{"formula": "MgZn₆O₇", "sg": "R3", "case": "neutral point defect Hᵢ, 28-site supercell, all Δμ = 0 relative to the elemental phases", "xc": "vdW-DF2", "remark": "doubtful: it includes the strain energy of another functional's geometry", "energy of formation [eV]": 2.16}
{"formula": "SnSSe", "sg": "R3m", "case": "neutral Se vacancy (site 1 of 2), 24-atom cell, from the pure elements", "xc": "DFT (PBEsol)", "energy of formation [eV]": 1.12}
{"formula": "TiNbWAl₉", "sg": "Cm", "case": "neutral point defect V_Al (next to 8 Al, 3 Ti and 1 W), 36-site supercell, all Δμ = 0 relative to the elemental phases", "xc": "DFT (PBEsol)", "energy of formation [eV]": 2.22}
{"formula": "Zr2IBr5", "sg": "Amm2", "case": "neutral I vacancy, 32-atom cell, from the pure elements", "xc": "r²SCAN+D3(BJ)", "energy of formation [eV]": 3.67}
{"formula": "BaMgAu₂Ga", "sg": "I-4m2", "case": "neutral point defect V_Au, 25-site supercell, all Δμ = 0 relative to the elemental phases", "xc": "optB88-vdW", "remark": "doubtful: it includes the strain energy of another functional's geometry", "energy of formation [eV]": 1.47}
{"formula": "Sr₄Zn₃Ge", "sg": "Pmm2", "case": "neutral point defect Znᵢ, 32-site supercell, all Δμ = 0 relative to the elemental phases", "xc": "HSE06 hybrid DFT", "remark": "doubtful: it includes the strain energy of another functional's geometry", "energy of formation [eV]": 0.64}
{"formula": "W8Mo", "sg": "I4/mmm", "case": "neutral W vacancy (next to 2 Mo and 6 W), 27-atom cell, W-rich", "xc": "PET-OMAD-S (machine-learned potential)", "energy of formation [eV]": 3.47}
{"formula": "Ti₄Pt₄Ge₃Si", "sg": "Cm", "case": "neutral point defect V_Ti (site 1 of 4), 36-site supercell, all Δμ = 0 relative to the elemental phases", "xc": "r²SCAN+D3(BJ)-ATM", "remark": "doubtful: it includes the strain energy of another functional's geometry", "energy of formation [eV]": 4.74}
{"formula": "In5AlP5As", "sg": "Cm", "case": "neutral Al-on-In antisite (site 5 of 5), 36-atom cell, from the pure elements", "xc": "DFT-LDA", "energy of formation [eV]": -0.68}
{"formula": "MgHgTe₂", "sg": "P-4m2", "case": "neutral point defect V_Te, 32-site supercell, all Δμ = 0 relative to the elemental phases", "xc": "DFT (PBEsol)", "energy of formation [eV]": 2.15}
{"formula": "Ga₂Al₄AsSb₅", "sg": "C2", "case": "neutral point defect V_Sb (site 1 of 5), 36-site supercell, all Δμ = 0 relative to the elemental phases", "xc": "r²SCAN+D3(BJ)-ATM", "remark": "doubtful: it includes the strain energy of another functional's geometry", "energy of formation [eV]": 3.70}
{"formula": "In₃Al₄AsSb₆", "sg": "R3m", "case": "neutral point defect Cuᵢ, 42-site supercell, all Δμ = 0 relative to the elemental phases", "xc": "DFT (PBEsol)", "remark": "doubtful: it relaxed to a cell whose proportions differ from the given one's by over 8%", "energy of formation [eV]": 1.39}
{"formula": "Au₁₂Ag₃Cu", "sg": "P4/mmm", "case": "neutral point defect Agᵢ, 32-site supercell, all Δμ = 0 relative to the elemental phases", "xc": "PET-OMAD-S (machine-learned potential)", "energy of formation [eV]": 3.57}
{"formula": "Rb₂LiLuCl₆", "sg": "Fm-3m", "case": "neutral point defect V_Cl, 40-site supercell, all Δμ = 0 relative to the elemental phases", "xc": "r2SCAN meta-GGA", "remark": "doubtful: it includes the strain energy of another functional's geometry", "energy of formation [eV]": 4.77}
{"formula": "Hf₆PtIn₂", "sg": "P-62m", "case": "neutral point defect V_Hf (13-fold site), 27-site supercell, all Δμ = 0 relative to the elemental phases", "xc": "PET-MAD-S 1.6 (machine-learned potential)", "energy of formation [eV]": 2.07}
{"formula": "Nb₂RuIr₉", "sg": "P4/mmm", "case": "neutral point defect V_Ru, 48-site supercell, all Δμ = 0 relative to the elemental phases", "xc": "MACE-MPA-0 (machine-learned potential)", "energy of formation [eV]": 1.24}